NiPtSi (P4/nmm) was studied in r2SCAN, where its DOS near E_F (about ±0.4 eV) equals 0.157 states/eV per atom.
Sc2NAs (R-3m) was studied in r2SCAN, where its DOS near E_F (about ±0.4 eV) equals 0.230 states/eV per atom.
Sn2Bi2Te3Se3 (P-1) ((2+2) SL) was studied in r2SCAN+rVV10, where its DOS near E_F (about ±0.4 eV) equals 0.358 states/eV per atom.
Within PBEsol, SnGeSi2C2 (Pmm2) (2 + 2 superlattice) is found to have a DOS near E_F (about ±0.4 eV) of 0.252 states/eV per atom.
cubic scandium nitride was studied in LDA, where its DOS near E_F (about ±0.4 eV) equals 0.043 states/eV per atom.
RuSi2 (P4/mmm) was studied in HSE06, where its DOS near E_F (about ±0.4 eV) equals 0.213 states/eV per atom.
Within HISS+SOC, WV2Re2Al (Imm2) (1 + 1 superlattice) is found to have a DOS near E_F (about ±0.4 eV) of 0.383 states/eV per atom.
Within LDA, IrSn2 (Fm-3m) is found to have a DOS near E_F (about ±0.4 eV) of 0.420 states/eV per atom.
Pt2Co3Cu3 (R-3m) ((2+2) SL) was studied in PBEsol (remark: doubtful), where its DOS near E_F (about ±0.4 eV) equals 0.805 states/eV per atom.
Hf2TiN (Cmmm) was studied in HISS, where its DOS near E_F (about ±0.4 eV) equals 0.397 states/eV per atom.
Within HSE06, CsCl-type PdCu is found to have a DOS near E_F (about ±0.4 eV) of 0.381 states/eV per atom.
IrAl2 (Fm-3m) was studied in LDA, where its DOS near E_F (about ±0.4 eV) equals 0.410 states/eV per atom.